orthorhombic HfGeO4 (Cmmm), (010)-plane biaxial strain: -2.4% | PBEsol (remark: without LO-TO splitting) | maximum zone-center phonon frequency (no LO-TO splitting) 863 cm^-1
orthorhombic Fe3CoNi8 (Pmmm), (100)-plane biaxial strain: -1.5% | EAM (force field) | strain energy per atom 2.562 meV atom⁻¹ | average in-plane stress (tensile positive) -2.595 GPa
La2ScAlO6 (P4/mmm), at 8 GPa | r2SCAN | harmonic average of the effective mass of holes over crystal directions 0.750 m₀
rhombohedral MgIrSb2 (R3m) | PET-OMat-S (machine-learned potential) | enthalpy of formation 0.17 eV/atom
hexagonal ordered InSe0.75S0.25 (P-6m2) | r2SCAN+D3(BJ) (remark: doubtful: it includes the strain energy of another functional's geometry) | relative energy E_rel (reference: P3m1 ordering) 0.022 meV atom⁻¹
GaTe, two-dimensional (2D) nanosheet | revTPSS | electron effective mass m* 0.27 m₀
orthorhombic Ru3Co (Imm2) | revTPSS (remark: doubtful: it includes the strain energy of another functional's geometry) | enthalpy of formation 0.11 eV/atom
tetragonal ordered Hf0.5Ti0.5O2 (P-421m), (110)-plane biaxial strain: -1.6% | PET-OMat-S+D3(BJ) (machine-learned potential) | strain energy per atom 10.97 meV atom⁻¹ | average in-plane stress (tensile positive) -9.917 GPa
tetragonal Li2ZnOSe (P4/mmm), under uniaxial strain of +2.4% in the [100] direction | PBE0 (remark: doubtful: the step to a band edge, which was taken from another method's bands, may not hold here) | calculated VBM–CBM gap 1.86 eV
orthorhombic ordered Hf0.5Zr0.5O2 (Cmmm) | r2SCAN | average volume per atom 12.6 A^3/atom
orthorhombic PtAgCuAl (Pmmm) | PBE | near-Fermi-level density of states (DOS, window half-width ≈ 0.2 eV) 0.379 states/eV per atom | average band velocity magnitude at EF 6.993 10⁵ m/s
orthorhombic LiO3Cl (Pnma) | MACE-MPA-0 (machine-learned potential) (remark: without LO-TO splitting) | maximum zone-center phonon frequency (no LO-TO splitting) 919 cm^-1
Ga4P2AsSb (P-42m) | PBEsol | incompressibility 71 GPa
rhombohedral In2GaAlO6 (R3) | PBE | harmonic average of the effective mass of holes over crystal directions 1.660 m₀ | shear modulus (VRH average) 78.73 GPa | polycrystalline Young's modulus (Hill) 203.3 GPa | elastic stiffness coefficient c11 320.2 GPa | elastic stiffness coefficient c12 142.9 GPa
tetragonal NaLaPb2O6 (I-42m) | r2SCAN | harmonic average of the effective mass of holes over crystal directions 0.744 m₀
cubic LaB6 (Pm-3m), in the unit cell of EuB6 | r2SCAN | near-Fermi-level density of states (DOS, window half-width ≈ 0.2 eV) 0.125 states/eV per atom
trigonal CdZn3S3Se (P3m1), (0001)-plane biaxial strain: +3% | GLLB-SC | calculated Eg^dir 2.567 eV
tetragonal LiAuSb (P4222) | r2SCAN+D3(BJ) | average volume per atom 21.9 A^3/atom
PtSn2S6 (P-3m1) | r2SCAN (remark: doubtful: it includes the strain energy of another functional's geometry) | enthalpy of formation -0.46 eV/atom
tetragonal CuS (P42/mmc), under uniaxial strain of +1.5% in the [110] direction | r2SCAN | near-Fermi-level density of states (DOS, window half-width ≈ 0.2 eV) 0.387 states/eV per atom | average band velocity magnitude at EF 6.284 10⁵ m/s | strain energy per atom 0.015 meV atom⁻¹ | σ_uniaxial (tensile > 0) 0.023 GPa
trigonal TlGaAlSb3 (P3m1) | r2SCAN+D3(BJ) | calculated VBM–CBM gap 0.00 eV
monoclinic ScAl3O6 (Cm), (100)-plane biaxial strain: +3.6% | CHGNet 0.3.0 (machine-learned potential) | strain energy per atom 19.54 meV atom⁻¹ | average in-plane stress (tensile positive) 8.082 GPa
trigonal HfVTiO6 (P3m1) | LDA | a 3.417 Å | c lattice constant 8.212 Å | density 7.463 g/cm^3 | avg. NN distance rNN 2.021 Å | shortest bond length from V to its first coordination sphere 1.929 Å | maximum first-shell bond length around vanadium 2.058 Å
tetragonal RuNiSi4 (P4/mmm) | SevenNet-0 (machine-learned potential) (remark: without LO-TO splitting) | maximum zone-center phonon frequency (no LO-TO splitting) 305 cm^-1
SnO, two-dimensional (2D) nanosheet | PBE+D3(BJ) | ionization potential 5.44 eV
NaLaVO4 (I4mm), spins ferromagnetic | rSCAN | largest single-site spin moment (m_max) 0.972 μ_B
monoclinic IrPtPd2Si4 (Pm) | LAK | average volume per atom 15.1 A^3/atom
PdPt2 (P-3m1) | PBEsol (remark: doubtful) | near-Fermi-level density of states (DOS, window half-width ≈ 0.2 eV) 1.868 states/eV per atom
Ag2TaNbO6 (R3) | TPSS | electron effective mass m* 0.61 m₀
cubic Ba2LaNbO6 (Fm-3m) | PBE0@PBE | calculated VBM–CBM gap 5.58 eV
trigonal Ge2Sc2Te5 (P-3m1), [1-100] axis strained by +3%, remaining dimensions unchanged | optB86b-vdW | harmonic average of the effective mass of holes over crystal directions 0.749 m₀
ZB InP | PBEsol | enthalpy of formation -0.21 eV/atom [lab value: formation enthalpy = -88.7 kJ/mol (298 K)]